## monoclinic Ti$_{6}$Pt$_{5}$Cu in No. 12
DFT (r2SCAN) results
average atomic basin volume of titanium from Bader analysis: 10.0 Å3
average atomic basin volume of platinum from Bader analysis: 21.4 Å3
average atomic basin volume of copper from Bader analysis: 14.9 Å3